Computed values

Within r2SCAN, from the Fermi surface, CaGa [Cmcm] is found to have a mean plasma frequency of 4.16 eV.
barium zinc silicide (BaZnSi) [P6$_3$/mmc] was studied in r2SCAN, from the Fermi surface, where its mean plasma frequency equals 2.05 eV.
rhodium telluride (RhTe$_3$) [Pnnm] was studied in r2SCAN+D4, from the Fermi surface, where its mean plasma frequency equals 2.56 eV.
Within PBEsol, from the Fermi surface, Cs2Mo3Te3 [P-6m2] is found to have a mean plasma frequency of 1.97 eV.
Ti8In4BN3 [P-3m1] was studied in r2SCAN+rVV10, from the Fermi surface, where its mean plasma frequency equals 2.73 eV.
Within r2SCAN, from the Fermi surface, niobium cobalt nickel phosphide (Nb$_3$Co$_3$Ni$_{17}$P$_6$) [R3m] is found to have a mean plasma frequency of 1.33 eV.
Within r2SCAN+rVV10, from the Fermi surface, the Lu-Ir compound Lu$_5$Ir$_2$ [C2/c] is found to have a mean plasma frequency of 1.80 eV.
Within r2SCAN, from the Fermi surface, yttrium ruthenium telluride (Y$_4$Ru$_2$Te$_3$) [C2/m] is found to have a mean plasma frequency of 2.85 eV.
Within r2SCAN+rVV10, from the Fermi surface, Zr$_2$CTe$_2$ [R$\bar{3}$m] is found to have a mean plasma frequency of 3.60 eV.
TaSeS [P6$_3$mc] was studied in r2SCAN+D4, from the Fermi surface, where its mean plasma frequency equals 2.08 eV.
tantalum niobium sulfide (TaNbS) [P4/nmm] was studied in r2SCAN, from the Fermi surface, where its mean plasma frequency equals 3.24 eV.
the Ir-Pt-Be compound Ir$_4$PtBe$_7$ [P4/mmm] was studied in r2SCAN+rVV10, from the Fermi surface, where its mean plasma frequency equals 6.52 eV.